According to DFT (r2SCAN), a neutral P-on-Al antisite (site 3 of 6) in Al2PAs in P3m1 (48-atom cell, from the pure elements) has a ΔE$_{f}$ of 3.06 eV.

At the PET-OMat-S (machine-learned potential) level, a neutral Al vacancy in B2 IrAl in Pm-3m (32-atom cell, Al-rich) shows a ΔE$_{f}$ of 1.82 eV.

At the DFT (r2SCAN) level, neutral niobium on the zirconium site in ZrNbC$_{2}$ in R-3m, rhombohedral (28-atom supercell, elemental reference states) shows a ΔE$_{f}$ of 0.91 eV.

According to DFT (PBEsol), a neutral silicon vacancy (site 2 of 4) in ordered Ge$_{0.375}$Si$_{0.625}$ in Amm2, orthorhombic (32-atom simulation cell, Ge-rich chemical potentials) (remark: doubtful) has a ΔE$_{f}$ of 2.72 eV.

According to r2SCAN+rVV10, a neutral silicon vacancy (site 3 of 4) in TiTaSi$_{4}$ in Amm2, orthorhombic (30-atom supercell, elemental reference states) (remark: doubtful: it includes the strain energy of another functional's geometry) has a ΔE$_{f}$ of 0.30 eV.

According to PET-MAD-S 1.6+D3(BJ) (machine-learned potential), a neutral copper vacancy (site 2 of 2) in ordered CuIn$_{0.5}$Al$_{0.5}$Se$_{2}$ in I-4, tetragonal (32-atom supercell, elemental reference states) has a ΔE$_{f}$ of 0.16 eV.

At the SevenNet-l3i5 (machine-learned potential) level, a neutral oxygen vacancy (next to 1 Si and 1 Ti) in TiSi$_{2}$O$_{6}$ in C222, orthorhombic (36-atom supercell, elemental reference states) shows a ΔE$_{f}$ of 5.68 eV.

At the DFT (PBE) level, a neutral Cd vacancy in CaCd3 in Pm-3m (32-atom cell, Cd-rich) (remark: doubtful: it includes the strain energy of another functional's geometry) shows a ΔE$_{f}$ of 0.51 eV.

According to rev-vdW-DF2, a neutral Te vacancy (site 3 of 4) in Ge5STe4 in Cm (30-atom cell, from the pure elements) (remark: doubtful: it includes the strain energy of another functional's geometry) has a ΔE$_{f}$ of 2.48 eV.

According to DFT (r2SCAN), a neutral lanthanum self-interstitial in LaPt$_{2}$Si$_{2}$ in I4/mmm, tetragonal (25-atom supercell, elemental reference states) (remark: doubtful: it includes the strain energy of another functional's geometry) has a ΔE$_{f}$ of 5.36 eV.

According to DFT (PBE), a neutral phosphorus self-interstitial in 3C-gallium(III) phosphide (32-atom simulation cell, Ga-rich chemical potentials) has a ΔE$_{f}$ of 4.75 eV.

At the PBEsol+D3 level, a neutral tellurium vacancy in t-tellurium (27-atom supercell, elemental reference states) (remark: doubtful: it includes the strain energy of another functional's geometry) shows a ΔE$_{f}$ of 1.30 eV. Experimentally, Te (P3121) has a vacancy formation energy of 0.8 eV (single crystal, approximate, from quenched-in acceptor concentration attributed to vacancies, quenching).

At the PBE+D3(BJ) level, a neutral In vacancy in InTe in P63/mmc (32-atom cell, Te-rich) shows a ΔE$_{f}$ of 1.32 eV.

According to SevenNet-l3i5 (machine-learned potential), a neutral silicon vacancy (site 7 of 8) in ordered Sn$_{0.2}$Si$_{0.8}$ in Cm, monoclinic (30-atom simulation cell, Si-rich chemical potentials) has a ΔE$_{f}$ of 1.27 eV.

According to PET-OMat-S+D3(BJ) (machine-learned potential), a neutral N vacancy in ZrNBr in Pmmn (24-atom cell, from the pure elements) has a ΔE$_{f}$ of 3.65 eV.

According to SevenNet-0 (machine-learned potential), a neutral N vacancy in BC2N in P2221 (under -0.8% of biaxial strain in the (010) plane, 64-atom cell, from the pure elements) has a ΔE$_{f}$ of 4.29 eV.

According to MACE-MPA-0 (machine-learned potential), neutral carbon at an interstitial site in PdNiP in P31m, trigonal (27-atom supercell, elemental reference states) has a ΔE$_{f}$ of 3.55 eV.

According to PET-OMat-S (machine-learned potential), a neutral phosphorus vacancy in zinc-blende aluminium phosphide in F-43m, cubic (54-atom simulation cell, Al-rich chemical potentials) has a ΔE$_{f}$ of 2.58 eV.

At the PET-MAD-S 1.6 (machine-learned potential) level, neutral hydrogen at an interstitial site in tin(IV) sulfide in I-42d, tetragonal (30-atom simulation cell, Sn-rich chemical potentials) (remark: doubtful: it relaxed to a cell whose proportions differ from the given one's by over 8%) shows a ΔE$_{f}$ of 0.07 eV.

At the DFT (PBEsol) level, a neutral Ti vacancy (site 1 of 3) in ZrTi3Si3Ge in Pm (32-atom cell, from the pure elements) shows a ΔE$_{f}$ of 3.33 eV.

According to DFT (PBE), a neutral Cd-on-Zn antisite in CdZnSeTe in R3m (28-atom cell, from the pure elements) (remark: doubtful: it includes the strain energy of another functional's geometry) has a ΔE$_{f}$ of 0.33 eV.

According to DFT (PBEsol), a neutral magnesium vacancy (site 2 of 3) in wadsleyite (magnesium orthosilicate) in Imma, orthorhombic (28-atom supercell, elemental reference states) has a ΔE$_{f}$ of 8.90 eV.

According to DFT (PBE), neutral zirconium on the vanadium site in C15 ZrV$_{2}$ (24-atom simulation cell, Zr-rich chemical potentials) (remark: doubtful: it includes the strain energy of another functional's geometry) has a ΔE$_{f}$ of 0.81 eV.

According to DFT (PBEsol), neutral carbon at an interstitial site in CrAsBr in R3m, rhombohedral (24-atom supercell, elemental reference states) has a ΔE$_{f}$ of 1.89 eV.